First-principles data

## SrSc2O4 (strontium scandate) [Fd-3m, cubic]
HSE06+BSE results
binding energy of the lowest Q = 0 exciton: 0.937 eV
energy of the first bright exciton: 4.821 eV
n(589 nm) with excitonic effects: 1.998

## BeO (beryllium oxide) [P4_2/mnm, tetragonal]
HSE06+BSE results
binding energy of the lowest Q = 0 exciton: 0.737 eV
n(589 nm) with excitonic effects: 1.754
measured: BeO (P63mc): refractive index 1.71 (average index); BeO (wurtzite, P63mc): exciton binding energy 175 meV

## RbK2H2F [I4/mmm, tetragonal]
HSE06+BSE results
binding energy of the lowest Q = 0 exciton: 1.244 eV
energy of the first bright exciton: 3.707 eV
n(589 nm) with excitonic effects: 1.816

## Ga2Al3N5 [I4/mmm, tetragonal], +3.6% shear deformation between [110] and [001]
HSE06+BSE results
binding energy of the lowest Q = 0 exciton: 0.275 eV
energy of the first bright exciton: 3.780 eV
n(589 nm) with excitonic effects: 2.381